* Mg4 O7 Zn3 (space group R-3m, no. 166), uniaxial strain ∥ [1-100]: -1.5%: DFT-PBEsol conduction-band effective mass 0.34 mₑ
* O4 Sn1 Zn3 (space group P3m1, no. 156): SCAN conduction-band effective mass 0.51 mₑ
* HfCSi4N8 (space group Pm): DFT-PBEsol conduction-band effective mass 0.70 mₑ
* GeO2 (space group Fddd): DFT-PBEsol conduction-band effective mass 0.40 mₑ
* ordered Sb2S1.5Se1.5 (space group Pm, no. 6), +1.2% (001) biaxial strain: PBE+D3(BJ) conduction-band effective mass 0.41 mₑ
* ordered Hf0.25Ti0.75O2 (space group C2/m, no. 12), applied [100]–[010] shear of +1.5%: optB88-vdW (remark: doubtful) conduction-band effective mass 0.94 mₑ
* Hf1 O6 Pb2 Sn1 (space group P4/mmm, no. 123): r2SCAN+rVV10 conduction-band effective mass 0.29 mₑ
* ordered In0.5Al0.5P (space group P3m1, no. 156): DFT-PBEsol conduction-band effective mass 0.36 mₑ
* α-Si3N4 (space group P31c), +1% uniaxial strain along [1-100]: GFN1-xTB (tight binding) conduction-band effective mass 0.83 mₑ [measured: Si3N4 (amorphous): electron mass = 0.5 m_e (film, approximate value)]
* Ge1 Hf2 O8 Zr1 (space group Amm2, no. 38): DFT-PBE conduction-band effective mass 0.73 mₑ
* rhombohedral LaAlO3 (space group R-3c): PBE+D3(BJ) conduction-band effective mass 0.98 mₑ
* Al1 Ga1 O3 (space group R3c, no. 161), biaxially strained by +1% in the (0001) plane, cell otherwise fixed: DFT-r2SCAN conduction-band effective mass 0.35 mₑ
* O4 Ta1 V1 (space group P-4m2, no. 115): PBE+U (remark: doubtful) conduction-band effective mass 0.73 mₑ
* ordered Sn0.1Si0.9 (space group I-4m2, no. 119): DFT (LDA) (remark: doubtful: the gap is so narrow that the bands may be inverted) conduction-band effective mass 0.29 mₑ
* Al3 B5 N8 (space group Imm2, no. 44), at 3 gigapascals: rev-vdW-DF2 conduction-band effective mass 0.83 mₑ
* WMo4S10 (space group Cm), +1% biaxial strain in the (100) plane: PBE+D3(BJ) (remark: doubtful) conduction-band effective mass 0.65 mₑ
* S2 Sc1 Tl1 (space group P63/mmc, no. 194), applied [0001]–[1-100] shear of +5.4%: DFT (LDA) conduction-band effective mass 0.83 mₑ
* SrLa2TiO6 (space group R32): DFT-r2SCAN conduction-band effective mass 1.18 mₑ
* Sr3HfTiO7 (space group I4mm): DFT-r2SCAN conduction-band effective mass 0.72 mₑ
* Na2In2GeS6 (space group Cc): revPBE conduction-band effective mass 0.31 mₑ
* ordered AlP0.5As0.5 (space group P3m1, no. 156): DFT-PBE (remark: doubtful) conduction-band effective mass 0.33 mₑ
* Ge1 N4 Sn2 (space group Pm, no. 6): DFT-PBEsol conduction-band effective mass 0.14 mₑ
* Ba3 O9 Ti2 Zr1 (space group Amm2, no. 38): DFT-r2SCAN conduction-band effective mass 0.77 mₑ
* Be1 Cd1 Cl1 N1 (space group P3m1, no. 156): GLLB-SC conduction-band effective mass 0.27 mₑ